Computed values

1. Al4As3Sb [#115]: r²SCAN hole mass (harmonic mean over directions) 0.260 m_e
2. HgZn4SSe4 [#160]: GAM (remark: doubtful: the gap is so narrow that the bands may be inverted) hole mass (harmonic mean over directions) 0.184 m_e
3. Ba2Sn3PbO6 [#1]: r²SCAN hole mass (harmonic mean over directions) 0.861 m_e, highest zone-centre vibration of the computed cell 615.3 cm⁻¹, energy of mixing from BaSn2O3 and BaPb2O3 in the C2/c structure -4.461 meV/atom
4. Ag2Pb2BrCl5 [#8]: HSEsol (remark: doubtful) hole mass (harmonic mean over directions) 1.014 m_e
5. Mg2SrS3 [#164]: PBEsol hole mass (harmonic mean over directions) 0.470 m_e, shear modulus (Hill average) 41.19 GPa, Young's modulus (Hill average) 102.7 GPa, elastic constant C11 116.7 GPa, elastic constant C12 42.28 GPa
6. Rb2P2SO5 [Imm2]: LDA hole mass (harmonic mean over directions) 1.840 m_e
7. magnesium boronitride [#176]: r2SCAN+D3(BJ) hole mass (harmonic mean over directions) 1.890 m_e
8. Cs2OsO2Cl4 [C2/m]: BEEF-vdW (remark: doubtful) hole mass (harmonic mean over directions) 5.697 m_e
9. HfZrTiTeS5 [#1]: r2SCAN+D3(BJ) hole mass (harmonic mean over directions) 0.332 m_e, highest zone-centre vibration of the computed cell 331.1 cm⁻¹, energy of mixing from HfZrTiS6 and HfZrTiTe6 in the P312 structure 11.67 meV/atom
10. RbNaCdS2 [I-4m2]: EV93 hole mass (harmonic mean over directions) 1.019 m_e
11. Cs2AuH5 [#107]: MGGAC hole mass (harmonic mean over directions) 1.705 m_e
12. RbCsIn2Se4 [#187]: LDA (VWN) hole mass (harmonic mean over directions) 0.628 m_e
13. BeZnPbTe3 [#9]: SCAN+rVV10 hole mass (harmonic mean over directions) 0.499 m_e
14. Ba2SrS3 [#71]: PBEsol hole mass (harmonic mean over directions) 0.543 m_e, shear modulus (Hill average) 28.02 GPa, Young's modulus (Hill average) 70.41 GPa, Poisson's ratio (Hill average) 0.256, longitudinal speed of sound in a polycrystal 4.500 km/s
15. KRbH2I4 [#97]: BEEF-vdW hole mass (harmonic mean over directions) 0.974 m_e, shear modulus (Hill average) 4.58 GPa, Young's modulus (Hill average) 11.72 GPa, highest zone-centre vibration of the computed cell 652.6 cm⁻¹, Poisson's ratio (Hill average) 0.280, longitudinal speed of sound in a polycrystal 2.116 km/s
16. Rb2NbSeBr3F2 [#42]: r2SCAN+D3(BJ)-ATM (remark: doubtful) hole mass (harmonic mean over directions) 1.326 m_e
17. Li2Ca2AsP [#115]: r²SCAN (remark: doubtful) hole mass (harmonic mean over directions) 2.008 m_e
18. Cs4Pt2S2TeSe [#8]: LDA hole mass (harmonic mean over directions) 0.867 m_e, shear modulus (Hill average) 12.24 GPa, Young's modulus (Hill average) 32.90 GPa, highest zone-centre vibration of the computed cell 319.7 cm⁻¹, Poisson's ratio (Hill average) 0.344, longitudinal speed of sound in a polycrystal 2.778 km/s
19. ZnReO3 [#148]: r2SCAN+rVV10 (remark: doubtful) hole mass (harmonic mean over directions) 1.280 m_e
20. Be2CuInS4 [#121]: PBEsol hole mass (harmonic mean over directions) 0.482 m_e, shear modulus (Hill average) 40.79 GPa, Young's modulus (Hill average) 105.8 GPa, elastic constant C11 120.2 GPa, elastic constant C12 64.62 GPa
21. potassium metagallate [#194]: SCAN+rVV10 (remark: doubtful) hole mass (harmonic mean over directions) 1.542 m_e
22. Cd3Zn2S4Se [R3m]: LDA hole mass (harmonic mean over directions) 0.341 m_e
23. CsNa2CuO2 [#139]: GAM (remark: doubtful) hole mass (harmonic mean over directions) 2.983 m_e
24. AgAuI2 [#194]: r²SCAN (remark: doubtful) hole mass (harmonic mean over directions) 0.862 m_e
25. Bi2S2Te [#12]: GLLB-SC (remark: doubtful) hole mass (harmonic mean over directions) 1.020 m_e
26. Ge2NiF6 [#147]: rVV10 hole mass (harmonic mean over directions) 4.055 m_e, largest spin moment on one atom 1.696 μB
27. Mg2Pb2SnS5 [#160]: optB86b-vdW hole mass (harmonic mean over directions) 0.297 m_e
28. FeAuF6 [#148]: r2SCAN+rVV10 (remark: doubtful) hole mass (harmonic mean over directions) 1.511 m_e
29. PbCd4TeSe4 [#8]: PBEsol (remark: doubtful: two programs disagree under PBEsol) hole mass (harmonic mean over directions) 1.632 m_e
30. Li2BiAsO6 [#5]: HSE06 (remark: doubtful) hole mass (harmonic mean over directions) 2.955 m_e
31. strontium dithionate [#146]: r2SCAN+D3(BJ) (remark: doubtful) hole mass (harmonic mean over directions) 2.083 m_e
32. barium pyroarsenate [#74]: EV93 hole mass (harmonic mean over directions) 1.550 m_e